{"compound": "SrZnBr4", "space_group": "I-42m, #121", "method": "r2SCAN+rVV10", "mean refractive index change per unit pressure [10⁻³ per GPa]": 23.98, "maximum acousto-optic figure of merit M_2 for longitudinal waves [10⁻¹⁵ s³/kg]": 31.57, "highest value of the Brillouin figure n⁷p²/(ρv) [10⁻⁹ m² s/kg]": 276}
{"compound": "CsBiS2", "space_group": "R-3m, #166", "method": "r2SCAN+rVV10", "mean refractive index change per unit pressure [10⁻³ per GPa]": 9.63, "stress-optical constant C_max [per TPa]": 51.81, "maximum acousto-optic figure of merit M_2 for longitudinal waves [10⁻¹⁵ s³/kg]": 28.25, "highest value of the Brillouin figure n⁷p²/(ρv) [10⁻⁹ m² s/kg]": 800}
{"compound": "Ba7SrTi8O24", "space_group": "R3m", "method": "r2SCAN+rVV10", "mean refractive index change per unit pressure [10⁻³ per GPa]": 12.96, "stress-optical constant C_max [per TPa]": 77.27, "maximum acousto-optic figure of merit M_2 for longitudinal waves [10⁻¹⁵ s³/kg]": 30.24, "highest value of the Brillouin figure n⁷p²/(ρv) [10⁻⁹ m² s/kg]": 1342}
{"compound": "tetragonal barium carbodiimide", "method": "r2SCAN+rVV10", "mean refractive index change per unit pressure [10⁻³ per GPa]": 7.05, "stress-optical constant C_max [per TPa]": 3.36, "maximum acousto-optic figure of merit M_2 for longitudinal waves [10⁻¹⁵ s³/kg]": 3.00, "highest value of the Brillouin figure n⁷p²/(ρv) [10⁻⁹ m² s/kg]": 140.5}
{"compound": "KP7", "space_group": "P21/m, #11", "method": "r2SCAN+rVV10", "mean refractive index change per unit pressure [10⁻³ per GPa]": 142.35, "stress-optical constant C_max [per TPa]": 211.71, "maximum acousto-optic figure of merit M_2 for longitudinal waves [10⁻¹⁵ s³/kg]": 637.5, "highest value of the Brillouin figure n⁷p²/(ρv) [10⁻⁹ m² s/kg]": 7671.7}
{"compound": "KICl4", "space_group": "I4/mcm", "method": "r2SCAN+rVV10", "mean refractive index change per unit pressure [10⁻³ per GPa]": 50.58, "stress-optical constant C_max [per TPa]": 78.1, "maximum acousto-optic figure of merit M_2 for longitudinal waves [10⁻¹⁵ s³/kg]": 192.33, "highest value of the Brillouin figure n⁷p²/(ρv) [10⁻⁹ m² s/kg]": 1131.2}
{"compound": "Sb2O2(CO3)", "space_group": "Cc, #9", "method": "r2SCAN+rVV10", "mean refractive index change per unit pressure [10⁻³ per GPa]": 35.08, "stress-optical constant C_max [per TPa]": 19.7, "maximum acousto-optic figure of merit M_2 for longitudinal waves [10⁻¹⁵ s³/kg]": 55.09, "highest value of the Brillouin figure n⁷p²/(ρv) [10⁻⁹ m² s/kg]": 700.6}
{"compound": "cotunnite-type barium diiodide", "method": "r2SCAN+rVV10", "mean refractive index change per unit pressure [10⁻³ per GPa]": 32.77, "stress-optical constant C_max [per TPa]": 20.86, "maximum acousto-optic figure of merit M_2 for longitudinal waves [10⁻¹⁵ s³/kg]": 43.6, "highest value of the Brillouin figure n⁷p²/(ρv) [10⁻⁹ m² s/kg]": 506.3}
{"compound": "CdSc2S4", "space_group": "Fd-3m", "method": "r2SCAN meta-GGA", "mean refractive index change per unit pressure [10⁻³ per GPa]": 5.63, "stress-optical constant C_max [per TPa]": 10.44, "maximum acousto-optic figure of merit M_2 for longitudinal waves [10⁻¹⁵ s³/kg]": 2.65, "highest value of the Brillouin figure n⁷p²/(ρv) [10⁻⁹ m² s/kg]": 229.8}
{"compound": "HgZn2Cl6", "space_group": "C2, #5", "method": "r2SCAN+rVV10", "mean refractive index change per unit pressure [10⁻³ per GPa]": 47.44, "maximum acousto-optic figure of merit M_2 for longitudinal waves [10⁻¹⁵ s³/kg]": 96.64, "highest value of the Brillouin figure n⁷p²/(ρv) [10⁻⁹ m² s/kg]": 755.2}
{"compound": "caesium nitrate", "space_group": "Pmmn, #59", "method": "r2SCAN+rVV10", "mean refractive index change per unit pressure [10⁻³ per GPa]": 22.17, "stress-optical constant C_max [per TPa]": 11.6, "maximum acousto-optic figure of merit M_2 for longitudinal waves [10⁻¹⁵ s³/kg]": 17.42, "highest value of the Brillouin figure n⁷p²/(ρv) [10⁻⁹ m² s/kg]": 223.6}
{"compound": "zirconium oxide sulfide", "space_group": "P213, #198", "method": "r2SCAN+rVV10", "mean refractive index change per unit pressure [10⁻³ per GPa]": 3.04, "stress-optical constant C_max [per TPa]": 7.22, "maximum acousto-optic figure of merit M_2 for longitudinal waves [10⁻¹⁵ s³/kg]": 2.59, "highest value of the Brillouin figure n⁷p²/(ρv) [10⁻⁹ m² s/kg]": 130}
{"compound": "PbHfBr6", "space_group": "R-3, #148", "method": "r2SCAN+rVV10", "mean refractive index change per unit pressure [10⁻³ per GPa]": 40.56, "stress-optical constant C_max [per TPa]": 43.69, "maximum acousto-optic figure of merit M_2 for longitudinal waves [10⁻¹⁵ s³/kg]": 81.1, "highest value of the Brillouin figure n⁷p²/(ρv) [10⁻⁹ m² s/kg]": 997.4}
{"compound": "Tl3BaInI6", "space_group": "I4mm, #107", "method": "r2SCAN meta-GGA", "mean refractive index change per unit pressure [10⁻³ per GPa]": 77.09, "stress-optical constant C_max [per TPa]": 114.12, "maximum acousto-optic figure of merit M_2 for longitudinal waves [10⁻¹⁵ s³/kg]": 205.52, "highest value of the Brillouin figure n⁷p²/(ρv) [10⁻⁹ m² s/kg]": 1577.6}
{"compound": "Na3H3TeSe2", "space_group": "P3m1, #156", "method": "r2SCAN+rVV10", "mean refractive index change per unit pressure [10⁻³ per GPa]": 30.72, "stress-optical constant C_max [per TPa]": 80.2, "maximum acousto-optic figure of merit M_2 for longitudinal waves [10⁻¹⁵ s³/kg]": 29.59, "highest value of the Brillouin figure n⁷p²/(ρv) [10⁻⁹ m² s/kg]": 558.2}
{"compound": "CaZnF4", "space_group": "I41/a", "method": "r2SCAN meta-GGA", "mean refractive index change per unit pressure [10⁻³ per GPa]": 2.94, "maximum acousto-optic figure of merit M_2 for longitudinal waves [10⁻¹⁵ s³/kg]": 0.87, "highest value of the Brillouin figure n⁷p²/(ρv) [10⁻⁹ m² s/kg]": 33.3}
{"compound": "NaPaXe2Br6", "space_group": "Fm-3m", "method": "r2SCAN+rVV10", "mean refractive index change per unit pressure [10⁻³ per GPa]": 57.48, "maximum acousto-optic figure of merit M_2 for longitudinal waves [10⁻¹⁵ s³/kg]": 110.52, "highest value of the Brillouin figure n⁷p²/(ρv) [10⁻⁹ m² s/kg]": 459.1}
{"compound": "Rb2GeTe2Se", "space_group": "C2/m, #12", "method": "r2SCAN+rVV10", "mean refractive index change per unit pressure [10⁻³ per GPa]": 98.67, "stress-optical constant C_max [per TPa]": 168.3, "maximum acousto-optic figure of merit M_2 for longitudinal waves [10⁻¹⁵ s³/kg]": 585.19, "highest value of the Brillouin figure n⁷p²/(ρv) [10⁻⁹ m² s/kg]": 1689.2}
{"compound": "BaAl2S4", "space_group": "I422", "method": "r2SCAN+rVV10", "mean refractive index change per unit pressure [10⁻³ per GPa]": 19.73, "stress-optical constant C_max [per TPa]": 14.3, "maximum acousto-optic figure of merit M_2 for longitudinal waves [10⁻¹⁵ s³/kg]": 16.3}
{"compound": "RbTl2BSe3", "space_group": "P21/c", "method": "r2SCAN+rVV10", "mean refractive index change per unit pressure [10⁻³ per GPa]": 95.04, "stress-optical constant C_max [per TPa]": 64.67, "maximum acousto-optic figure of merit M_2 for longitudinal waves [10⁻¹⁵ s³/kg]": 436.6, "highest value of the Brillouin figure n⁷p²/(ρv) [10⁻⁹ m² s/kg]": 3890.1}
{"compound": "Tl2(OH)Cl", "space_group": "P21/m", "method": "r2SCAN meta-GGA", "mean refractive index change per unit pressure [10⁻³ per GPa]": 86.70, "stress-optical constant C_max [per TPa]": 100.25, "maximum acousto-optic figure of merit M_2 for longitudinal waves [10⁻¹⁵ s³/kg]": 388.04, "highest value of the Brillouin figure n⁷p²/(ρv) [10⁻⁹ m² s/kg]": 2104.5}
{"compound": "RbAgTe", "space_group": "P4/nmm, #129", "method": "r2SCAN+rVV10", "mean refractive index change per unit pressure [10⁻³ per GPa]": 10.82, "stress-optical constant C_max [per TPa]": 28.3, "maximum acousto-optic figure of merit M_2 for longitudinal waves [10⁻¹⁵ s³/kg]": 12.72, "highest value of the Brillouin figure n⁷p²/(ρv) [10⁻⁹ m² s/kg]": 224.5}
{"compound": "SrMgPF", "space_group": "P4/nmm, #129", "method": "r2SCAN meta-GGA", "mean refractive index change per unit pressure [10⁻³ per GPa]": 1.60, "stress-optical constant C_max [per TPa]": 10, "maximum acousto-optic figure of merit M_2 for longitudinal waves [10⁻¹⁵ s³/kg]": 2.13}
{"compound": "chalcopyrite AgAlSe2", "space_group": "I-42d", "method": "r2SCAN+rVV10", "mean refractive index change per unit pressure [10⁻³ per GPa]": 3.48, "stress-optical constant C_max [per TPa]": 43.91, "maximum acousto-optic figure of merit M_2 for longitudinal waves [10⁻¹⁵ s³/kg]": 5.41, "highest value of the Brillouin figure n⁷p²/(ρv) [10⁻⁹ m² s/kg]": 253}
{"compound": "chalcopyrite lithium gallium ditelluride", "method": "r2SCAN+rVV10", "mean refractive index change per unit pressure [10⁻³ per GPa]": 12.42, "stress-optical constant C_max [per TPa]": 47, "maximum acousto-optic figure of merit M_2 for longitudinal waves [10⁻¹⁵ s³/kg]": 11.6, "highest value of the Brillouin figure n⁷p²/(ρv) [10⁻⁹ m² s/kg]": 280.8}
{"compound": "LiYS2", "space_group": "R-3m, #166", "method": "r2SCAN+rVV10", "mean refractive index change per unit pressure [10⁻³ per GPa]": 17.12, "stress-optical constant C_max [per TPa]": 5.61, "maximum acousto-optic figure of merit M_2 for longitudinal waves [10⁻¹⁵ s³/kg]": 19.24, "highest value of the Brillouin figure n⁷p²/(ρv) [10⁻⁹ m² s/kg]": 526}
{"compound": "strontium hydride bromide", "space_group": "P4/nmm, #129", "method": "r2SCAN meta-GGA", "mean refractive index change per unit pressure [10⁻³ per GPa]": 14.95, "stress-optical constant C_max [per TPa]": 3.11, "maximum acousto-optic figure of merit M_2 for longitudinal waves [10⁻¹⁵ s³/kg]": 13.9}
{"compound": "Y2MgSe4", "space_group": "Fd-3m, #227", "method": "r2SCAN+rVV10", "mean refractive index change per unit pressure [10⁻³ per GPa]": 9.06, "stress-optical constant C_max [per TPa]": 6.56, "maximum acousto-optic figure of merit M_2 for longitudinal waves [10⁻¹⁵ s³/kg]": 4.33, "highest value of the Brillouin figure n⁷p²/(ρv) [10⁻⁹ m² s/kg]": 197}
{"compound": "Tl2GeI4", "space_group": "P21212, #18", "method": "r2SCAN meta-GGA", "mean refractive index change per unit pressure [10⁻³ per GPa]": 176.95, "stress-optical constant C_max [per TPa]": 111.34, "maximum acousto-optic figure of merit M_2 for longitudinal waves [10⁻¹⁵ s³/kg]": 1310.24, "highest value of the Brillouin figure n⁷p²/(ρv) [10⁻⁹ m² s/kg]": 6085.3}
{"compound": "RbAsH2", "space_group": "C2, #5", "method": "r2SCAN+rVV10", "mean refractive index change per unit pressure [10⁻³ per GPa]": 56.23, "stress-optical constant C_max [per TPa]": 48.58, "maximum acousto-optic figure of merit M_2 for longitudinal waves [10⁻¹⁵ s³/kg]": 158.98, "highest value of the Brillouin figure n⁷p²/(ρv) [10⁻⁹ m² s/kg]": 596}
{"compound": "MgSbO(BO3)", "space_group": "Pnma, #62", "method": "r2SCAN+rVV10", "mean refractive index change per unit pressure [10⁻³ per GPa]": 8.55, "stress-optical constant C_max [per TPa]": 11.32, "maximum acousto-optic figure of merit M_2 for longitudinal waves [10⁻¹⁵ s³/kg]": 5.70, "highest value of the Brillouin figure n⁷p²/(ρv) [10⁻⁹ m² s/kg]": 202.3}
{"compound": "NaH2S(SeH)", "space_group": "Cc, #9", "method": "r2SCAN meta-GGA", "mean refractive index change per unit pressure [10⁻³ per GPa]": 46.69, "maximum acousto-optic figure of merit M_2 for longitudinal waves [10⁻¹⁵ s³/kg]": 77.8, "highest value of the Brillouin figure n⁷p²/(ρv) [10⁻⁹ m² s/kg]": 749.1}